Computed values

- SiH3F(ads) → SiH3(ads) + F(ads) on Si-terminated tetragonal MoSi2(112): optB88-vdW//rev-vdW-DF2 (remark: the same calculation in rev-vdW-DF2 missed its lab check) energy barrier for the surface reaction from the adsorbed initial state 0.72 eV, apparent activation barrier, referenced to the gas-phase reactant 0.39 eV
- reaction Ti(N(CH3)2)2Cl* → Ti(N(CH3)2)Cl* + N(CH3)2* on Al-terminated Al3Ti(110): RPBE//rev-vdW-DF2 (remark: this method puts whole depositions too far uphill; the program warned about an electronic state) reaction energy for separately adsorbed reactants and products -0.05 eV
- isolated Mn⁰–Nb⁰ atom pair, lowest electronic state found, relative to the separate atoms: scalar-relativistic MP2 (remark: not checked against measurements; far from CCSD(T), as second order isn't enough) pair potential V(r) at r = 1.8 Å 0.794 eV
- reactant complex (RC) of the protolysis AlF3(g) + HI(g) → AlF2I(g) + HF(g), singlet: ωB97X-D3(BJ) Al–F separation for the bond that undergoes scission in the reaction 1.65 angstrom, Mayer bond order (MBO) of the Al–F bond cleaved during the reaction 1.10, H–I separation for the bond that undergoes scission in the reaction 1.61 angstrom, Mayer bond order (MBO) of the H–I bond cleaved during the reaction 0.96, Al–I distance (bond formed in the reaction) 2.76 angstrom, MBO of the Al–I bond that forms in the reaction 0.43
- Ta(HCl)(NH2)Cl* decomposition to Ta(NH2)Cl* and HCl* over the N-terminated (10-11) facet of epsilon-TaN: RPBE//rev-vdW-DF2 (remark: a reactant or product has no intact minimum; further bonds break past the saddle) energy barrier for the surface reaction from the adsorbed initial state 0.40 eV
- tetragonal (P42/nmc) ZrO2 with Gd on 3.12% of the cation sites, Ga on 3.12% of the cation sites and compensating vacancies on 1.56% of the O sites, stress-free, one quasi-random Zr30GdGaO63 cell: r2SCAN+rVV10 cell volume normalized per cation site 33.62 Å3
- orthorhombic B4Nb3 in #71: optB88-vdW//rev-vdW-DF2 (remark: not checked against measurements) enthalpy of formation at 298 K (harmonic approximation) -0.752 eV/atom
- chlorine-covered silicon (111) surface, reaction H(g) + Cl* → HCl(g) (abstraction by a radical) at a surface Si atom, 1.15 nm² cell: HSE06-D3(BJ)//r2SCAN+rVV10 with a ωB97M-V cluster correction (remark: r2SCAN+rVV10 missed its lab check on barriers) surface reaction barrier from the adsorbed reactant, E_act 0.51 eV, energy of the transition state above the separated reactants 0.52 eV, reverse barrier from the adsorbed products 1.12 eV, overall activation energy, largest rise from any state to a later one, with desorption included 0.52 eV
- Ga vacancy (V_Ga) near the heterojunction of pseudomorphic Al0.5Ga0.5N with GaN(0001), 6.0 Å into the Al0.5Ga0.5N from interface 2, the N face, (000-1), of GaN against Al0.5Ga0.5N, at a site bonded to 4 N: DFT-r2SCAN (remark: one site in one model; one charge is only metastable; the defect moves or rebonds away from this site; the same calculation in HSE06 missed its lab check) ε(+3/0) − E_VBM, GaN -0.27 eV
- electron-induced heterolytic cleavage of gas-phase N(OH) into the N cation and the OH anion: CCSD(T)//ωB97X-D3(BJ) (remark: not checked against measurements) reaction threshold energy from thermochemistry at 0 K 15.64 eV
- the reaction Mo((CH3)3CN)2Cl2(g) + 9 H2O2(g) → Mo(s) + 2 CH3CN(g) + 4 CO(g) + 2 HCl(g) + 14 H2O(g): ωB97M(2) with measured sublimation enthalpies (remark: the same calculation in ωB97M-V missed its lab check) heat of reaction at 298 K (ΔH) -23.27 eV
- a-InGaO (In:Ga = 1:1), In atom (neighbours O at 2.11, 2.12, 2.24, 2.25, 2.25, 2.41 and 2.52 Å; nearest metal Ga at 3.01 Å; 4.79 Å from the defect) at an O vacancy (charge +1; the missing O was bonded to 3 In and 1 Ga; nearest metals In at 2.1 Å, In at 2.2 Å, In at 2.5 Å, Ga at 3.2 Å and Ga at 3.2 Å): LAK on r2SCAN geometries (remark: a learned potential made the glass; this form is never the stable one in HSE06) site-projected s spin magnetisation (PAW sphere) 0.005 electrons, l = 1 projected spin population in the atom's PAW augmentation sphere 0.002 electrons, spin-up minus spin-down d occupation in the atom's PAW sphere 0.000 electrons
- diamond-cubic Ge in Fd-3m, Cu on Ge's site, charge -3, no free-carrier scattering, 1e20 defects/cm³: HSE06 (partly with r2SCAN force constants) + T-matrix and Boltzmann transport (remark: the same calculation in r2SCAN missed its lab check on dopants that give free carriers; from a small supercell, whose images affect the defect strongly) mean phonon-defect scattering rate at 0.5 THz (mass perturbation only) 0.00016 ns⁻¹, mean phonon-defect scattering rate at 1 THz (mass perturbation only) 0.0029 ns⁻¹, mean phonon-defect scattering rate at 1.5 THz (mass perturbation only) 0.019 ns⁻¹, mean phonon-defect scattering rate at 2 THz (mass perturbation only) 0.15 ns⁻¹, mean phonon-defect scattering rate at 3 THz (mass perturbation only) 0.60 ns⁻¹, mean phonon-defect scattering rate at 4 THz (mass perturbation only) 0.39 ns⁻¹
- D024 Pd3Ti, r2SCAN structure: DFT-r2SCAN mean Fermi velocity vF 4.22 ×10⁵ m/s
- amorphous oxide with a metal composition of In:Ga:Zn = 2:1:1, O atom (bonded to 2 In and 2 Zn at 1.96 to 2.22 Å), defect-free, quenched sample 1: HSE06 on r2SCAN geometries (remark: such values missed their lab check; a learned potential made the glass) nuclear quadrupole coupling constant C_Q of ¹⁷O -3.22 MHz
- freestanding (100)-oriented antipolar Pbca HfO2 thin film with a thickness of 7 cation layers, indexed on a 10.0 × 5.2 × 5.0 Å cell, bare: one-shot HSE06 on r2SCAN+rVV10 orbitals and geometries (remark: this method missed its lab check; the k-mesh can miss a band edge) bulk-referenced ionization potential on the side with the higher vacuum level 8.71 eV, bulk-based ionization potential (IP) of the surface with lower E_vac 8.49 eV
- gas-phase DEA channel Fe(NO)2 + e⁻ → Fe(NO) + NO⁻: CCSD(T)//ωB97X-D3(BJ) (remark: not checked against measurements; a ground state's spin is unsure) reaction threshold energy from thermochemistry at 0 K 2.23 eV
- gas-phase dissociative ionization e⁻ + BMe2(OSiH3) → BMe2 + SiH3O⁺ (rearranged) + 2 e⁻: CCSD(T)//ωB97X-D3(BJ) (remark: not checked against measurements) reaction threshold energy from thermochemistry at 0 K 12.63 eV
- hydrogenated amorphous silicon carbide (SiC:H) with 42% H (modelled as Si40C44H60), one NH3 molecule, at one cell's lowest site, centred 2.28 Å from the nearest atom of the undisturbed glass, closest contact H to H 1.97 Å: r2SCAN+rVV10 (remark: not checked against measurements; the glass is a bond-switching model) solution energy (relative to the free gas, negative if bound) -0.27 eV, ZPE correction to E_sol 0.07 eV
- hydroxylated (0001) surface of wurtzite ZnO with 5.6 bridging OH groups per nm², O atom (in CH3O3S; bonded to S, and to Zn of the surface; accepting an H bond from O; one of 3 alike) of the adsorbed product of the step OH* + MeSO3H → O3SMe* + H2O, coverage 0.92 per nm²: r2SCAN ΔSCF on r2SCAN+rVV10 geometries (remark: its lab check passed, but had no case like this; the slab has an unscreened polarization field; the product may have lower forms) final-state term of ΔEB(O 1s) relative to the substrate peak 1.26 eV
- Li2LaTa2O7 in I4/mmm, r2SCAN structure: DFT-r2SCAN ρλ along the a axis at constant λ 26.3 ×10⁻¹⁶ Ω m², product of bulk resistivity and electron mean free path for current along c, with constant mean free path 13700 ×10⁻¹⁶ Ω m², constant-mean-free-path ρλ (harmonic mean over the three principal axes) 39.5 ×10⁻¹⁶ Ω m²
- α-cristobalite SiO2 (101) with silanol number αOH = 4.9 nm⁻² (single silanols), O atom (in C8H21HfO4; bonded to C and Hf; one of 3 alike) of reacted Hf(OEt)4 (turned into C8H21HfO4 (with H from the slab, on O)), coverage 0.61 per nm²: r2SCAN on r2SCAN+rVV10 geometries (remark: other products may be lower) Bader charge on O in the ground state -1.22 e, final-state Bader charge of O, including the core-hole charge -0.70 e, Bader electron gain ΔN of the adsorbate in response to core ionization (overestimates the transferred charge) 0.10, difference between the highest and lowest initial-state O 1s shifts of like atoms 0.29 eV
- gas-phase reaction Hf(OMe)4(OMe2) → Hf(OMe)4 + Me2O: PBE0-D3(BJ) interatomic distance from hafnium to the oxygen atom of the leaving ligand in the reactant 2.390 angstrom, Σ(Wiberg-Mayer bond orders) to the leaving ligand 0.23, relaxed stretching force constant of the bond being broken 54 N/m, Q_Bader(L), L = leaving ligand, reactant geometry 0.03 e, electronic dissociation energy with fragments kept at their geometries in the reactant 85 kJ mol⁻¹
- a-InZnO (In:Zn = 1:2), O atom (bonded to 4 Zn; 3.54 Å from the defect) at an O vacancy holding one H (charge +1; as H on metal; the missing O was bonded to 2 In and 2 Zn; nearest metals Zn at 1.9 Å, In at 2.1 Å, In at 2.3 Å, Zn at 2.9 Å and Zn at 3.5 Å): DFT-r2SCAN (remark: not checked against measurements; a learned potential made the glass; without the cell's charged background, about 0.2 eV higher per unit of positive charge; with the core hole its sign may differ) initial-state contribution to the O 1s binding energy shift from the average over O atoms in the defect-free film 0.48 eV, initial-state ΔBE(O 1s) vs. the same atom without the defect 0.09 eV